K2MgH2F2 [I4/mmm] / r²SCAN shifted to the HSE06 gap / no(589 nm): 1.57 / RI at 589 nm (along c): 1.52